DFT results

| crystal | symmetry | case | functional | reflectivity difference ΔR between polarisations at λ = 1016 nm [points] |
|---|---|---|---|---|
| TaHgS$_2$ | #57 | wavelength: 1016, thickness: 10 | DFT (r2SCAN) | 76 |